| Crystal | Symmetry | System | Theory | Result |
|---|---|---|---|---|
| LaBi2FeO6 | R3 | neutral Fe antisite on the Bi site (Fe_Bi) (site 1 of 2), 30-atom cell | DFT (PBEsol) | mean radial displacement of the defect's first coordination shell (positive outward) -0.247 Å; maximum displacement of a host atom from its unrelaxed position 0.468 Å |
| Fe2CoNi | P4/mmm | - | DFT (PBEsol) | E_f 0.0 eV atom⁻¹ |